Simulation summary

Co4Rh3 (I4/mmm, No. 139) | r²SCAN | intraband plasma frequency 6.41 eV | r.m.s. Fermi speed 4.59 ×10⁵ m/s | ρλ 6.51 ×10⁻¹⁶ Ω m² | min. plasma freq. 5.00 eV | max. plasma freq. 7.01 eV | product of bulk resistivity and mean free path (ρ_0λ) along the optimal axis 5.28 ×10⁻¹⁶ Ω m²
Pb2PdF6 (Cmce) | r2SCAN with spin–orbit coupling | valence-band spin splitting 0.00 meV | valence-band spin-splitting coefficient α 0.00 eV Å | spin-splitting energy ΔE (CB) 0.00 meV | linear spin-splitting coefficient of the conduction band 0.00 eV Å
RhPt2Cu (I4/mmm) | r²SCAN | bulk resistivity times mean free path along the axis where the product is largest 14.9 ×10⁻¹⁶ Ω m² | transport spin polarisation 9 %
La2ON (R-3m) | r²SCAN | shear modulus μ 67.5 GPa | E 173 GPa | Poisson ratio 0.28 | mass per unit volume 7.19 g/cm^3 | bulk modulus of elasticity 132 GPa | universal anisotropy factor A_U 0.11
Zn2MoO4(TeO3) (P2_1, No. 4) | r²SCAN | shear modulus μ 25.7 GPa | E 66.0 GPa | Poisson ratio 0.28 | mass per unit volume 4.96 g/cm^3 | bulk modulus of elasticity 45.3 GPa | universal anisotropy factor A_U 0.72; vs measured: density = 4.978 g/cm³ (monoclinic, from X-ray cell)
HfCuGe2 (P4/nmm, No. 129) | r²SCAN | magnitude of the Cu quadrupole coupling constant 6.28 MHz | maximum copper nuclear quadrupole resonance (NQR) frequency 3.14 MHz
ZrFeP (P-62m, No. 189) | r²SCAN | computed E_g 0.00 eV
C14H23NO2 (P-1, No. 2) | r2SCAN+rVV10 | Bader partial charge averaged over C sites 0.20 e | Bader partial charge averaged over H sites 0.04 e | Bader partial charge averaged over O sites -1.22 e | Bader partial charge averaged over N sites -1.25 e
SrZnV(PO4)2 (P-1) | r2SCAN+U | number of electrons in occupied 2p states per O atom 5.1 | band center ε_2p − E_VBM of occupied O states -5.53 eV
NiSc2TiO6 (R3, No. 146) | r2SCAN+U | shear modulus μ 84.7 GPa | E 221 GPa | Poisson ratio 0.30 | mass per unit volume 4.47 g/cm^3 | bulk modulus of elasticity 186 GPa | universal anisotropy factor A_U 0.09
VMnIr6 (P4/mmm, No. 123) | r²SCAN | number of electrons in occupied 3d states per V atom 3.8 | centre of gravity of the occupied V 3d states with respect to the Fermi energy -2.46 eV | number of electrons in occupied 3d states per Mn atom 5.6 | centre of gravity of the occupied Mn 3d states with respect to the Fermi energy -2.91 eV | number of electrons in occupied 5d states per Ir atom 7.9 | centre of gravity of the occupied Ir 5d states with respect to the Fermi energy -3.57 eV
CaBi2NpO8 (Cmmm, No. 65) | r²SCAN | magnitude of the Bi quadrupole coupling constant 249 MHz | maximum bismuth nuclear quadrupole resonance (NQR) frequency 41.0 MHz
ordered W0.5Mo0.5Se2 (P-6m2, No. 187) | r2SCAN+rVV10 | effective mass of electrons 0.72 m₀
Ba4AuO (I4_1/a, No. 88) | r²SCAN | mean Bader atomic volume of barium 42.1 Å^3 | mean Bader atomic volume of gold 52.9 Å^3 | mean Bader atomic volume of oxygen 19.7 Å^3
Na4ZnPd3O8 (C2/m, No. 12) | r²SCAN | mean Bader atomic volume of sodium 7.9 Å^3 | mean Bader atomic volume of zinc 10.5 Å^3 | mean Bader atomic volume of palladium 12.7 Å^3 | mean Bader atomic volume of oxygen 12.8 Å^3
CsClF4 (I4/mcm) | r2SCAN shifted to the HSE06 gap | photon energy at which the direct absorption coefficient reaches 1 μm⁻¹ 5.83 eV | computed offset of the absorption onset above the band gap 0.25 eV | photon energy at which the direct absorption coefficient reaches 10 μm⁻¹ 6.58 eV | 589 nm absorption coefficient due to k-conserving transitions 0.00 per μm | ideal solar conversion efficiency of a 0.5 micron thick PV cell without phonon-assisted absorption 0.0 %
SrIr2Sn2 (I4/mmm, No. 139) | r²SCAN | L* value 78 | CIE 1976 a* coordinate -3 | CIELAB yellow-blue coordinate b* 3 | colour coordinate C* (CIELAB) 4
CrAsSe3 (Pnma, No. 62) | r2SCAN+rVV10 | B/G 1.54 | v_l 3.45 km s⁻¹ | sound velocity v_T (shear mode) 2.03 km s⁻¹ | Debye velocity 2.25 km s⁻¹ | Debye temp. 238 K | minimum lattice contribution to the thermal conductivity 0.52 W/m·K
Zn2InSbO6 (R3, No. 146) | HSE | computed E_g 3.09 eV
Sr3Y3ScTe8 (R-3m, No. 166) | r2SCAN+rVV10 | number of electrons in occupied 4d states per Y atom 2.0 | number of electrons in occupied 3d states per Sc atom 1.7 | centre of gravity of the occupied Sc 3d states with respect to the Fermi energy -3.10 eV | number of electrons in occupied 5s states per Te atom 1.7 | centre of gravity of the occupied Te 5s states with respect to the Fermi energy -12.16 eV | number of electrons in occupied 5p states per Te atom 4.9
Ba3In2Si2 (Immm, No. 71) | r²SCAN | number of electrons in occupied 3p states per Si atom 3.7 | centre of gravity of the occupied Si 3p states with respect to the Fermi energy -1.68 eV
raspite-type lead tungstate | r2SCAN with spin–orbit coupling | valence-band spin splitting 0.00 meV | valence-band spin-splitting coefficient α 0.00 eV Å | spin-splitting energy ΔE (CB) 0.00 meV | linear spin-splitting coefficient of the conduction band 0.00 eV Å
UAsTe (P4/nmm, No. 129) | r2SCAN+rVV10 | nearest-neighbour spacing d(As–As) 2.92 angstrom | minimum U–As interatomic distance 3.05 angstrom | minimum U–Te interatomic distance 3.14 angstrom
Ni19Ge12 (C2, No. 5) | r²SCAN | stiffness coefficient c11 277 GPa | stiffness coefficient c12 142 GPa | stiffness coefficient c13 113 GPa | stiffness coefficient c22 277 GPa | stiffness coefficient c23 118 GPa | stiffness coefficient c33 259 GPa